Calculated properties

N12-SX gives the (110) facet of LiScAuAl [F-43m] (6.8 Å film) a calculated bandgap of 0.00 eV.
DFT-HSE06 gives phosphorus at the oxygen position in NiAs-type BaO (1 in 24) a unit cell dimension a of 3.826 Å, a unit-cell parameter c of 6.642 Å, an average distance from the impurity site to the 6 nearest atoms of 3.031 Å and a volume change per atom of 3.092 %.
EAM (force field) predicts that PdAu3 [P63/mmc] has a cell volume per atom of 16.4 Å3/atom.
DFT-r2SCAN gives the (100) facet of Cs2RuO2Cl4 [I4/mmm] (14.5 Å film) an IP of 6.62 eV.
DFT (LDA) predicts that a neutral vacancy on the arsenic sublattice (next to 3 Al and 1 Ga) in GaAl3PAs3 [P3m1] (32-atom cell) (remark: doubtful: the moment doesn't fit the electron count, so bands are partly filled on this k-mesh) has a calculated largest spacing between adjacent energy levels near the Fermi level of 0.289 eV and a calculated electronic gap between occupied and empty levels of 0.000 eV.
WC+SOC gives the (110) facet of SnTe3 [P4/mmm] (18.9 Å film) an E_vac − EF of 4.42 eV.
vdW-DF-cx gives chlorine at the oxygen position (next to 2 Ir and 1 Ru) in RuIrO4 [Cmmm] (1 in 16) a mean density of states in a window of roughly ±0.4 eV centred on EF of 0.526 states/eV per atom.
DFT-r2SCAN gives cobalt at the rhodium position in ScRh2NiB [P4/mmm] (1 in 12) a mean density of states in a window of roughly ±0.4 eV centred on EF of 0.178 states/eV per atom.